Simulation summary

C₈Nb₄Y₄Zr₃ [C2/m, no. 12] by r²SCAN -> calculated band gap 0.00 eV
YMgNi4 [F-43m], (100) surface by RPBE -> adsorption energy of H by RPBE -0.80 eV, adsorption energy of N by RPBE -0.38 eV, adsorption energy of H less that of N by RPBE -0.41 eV
CsNdSe₂ [P6₃/mmc, no. 194] by HSE06 (remark: 4f levels left out) -> calculated least direct gap 3.16 eV, calculated band gap with spin-orbit coupling 2.48 eV
B₃CuHf₂ [P3̄m1, no. 164] by r²SCAN -> calculated band gap 0.00 eV
AlNbPt [F4̄3m, no. 216] by r2SCANh -> calculated least direct gap 0.73 eV, calculated band gap with spin-orbit coupling 0.54 eV, density 9.54 g/cm³, energy above competing phases 11 meV/atom
CaIn₃Na₃O₉Sr₂ [C2, no. 5] by r²SCAN -> volume 13.5 Å³ per atom
Cs₂Hf₄NOSb₄ [P4/mmm, no. 123] by r²SCAN -> energy of formation -1.23 eV per atom
HfMgO₁₂W₃ [P2₁3, no. 198] by r²SCAN -> volume 19.2 Å³ per atom
La₂₃Zr(112̄0) [P6₃/mcm, no. 193] by r²SCAN -> surface energy 0.80 J/m²
La₂PRbS₂ [P3̄m1, no. 164] by r2SCAN+rVV10 -> shear modulus 29 GPa, Young's modulus 74 GPa
Ba₃GeTe [Pnma, no. 62] by r2SCAN+rVV10 -> volume 44.8 Å³ per atom
AlPd₄Zn₃ [P4/mmm, no. 123] by r²SCAN -> energy of formation -0.67 eV per atom
iridium monosulfide (IrS) [P4₂/mmc, no. 131], (112) surface plane by r2SCAN+rVV10 (remark: perhaps lowered by a distortion) -> surface energy 0.79 J/m²
gallium(III) sulfide (Ga₂S₃) [P321, no. 150] by vdW-DF3-opt2 -> barrier to sliding 0.29 meV/Å², barrier to sliding, at the harder gap if there are two 0.39 meV/Å²
AlNSc₃Zn₂ [Fd3̄m, no. 227] by PBEsol -> energy of formation -0.92 eV per atom
tantalum pentoxide (Ta₂O₅) [C2/m, no. 12], (001) surface plane by r²SCAN -> surface energy 0.48 J/m²
BGa₇N₈ [Pmm2, no. 25], spin polarization neglected by HSE06 -> volume 10.6 Å³ per atom
Ge₂SbTeZr₂ [P4mm, no. 99] by r²SCAN -> density 7.43 g/cm³, energy above competing phases 21 meV/atom, cohesive energy 4.74 eV/atom, states at Fermi level 0.28 per eV per atom
Cs₆O₄Ta(130) [C222₁, no. 20] by r2SCAN+rVV10 (remark: perhaps lowered by a distortion) -> surface energy 0.12 J/m²
fcc actinium(110) by r²SCAN -> work function 2.88 eV
Cd2SiO4 [Fddd] by r²SCAN -> electronic permittivity by r2SCAN 3.67
Ti2Ag2C [R-3m] by r²SCAN -> volume 14.8 Å³ per atom
AgGaMg₂Te₄ [I4̄2m, no. 121] by r2SCAN+rVV10 -> net moment 0.00 μB per atom
VBO4 [I-4] by r²SCAN -> net moment 0.00 μB per atom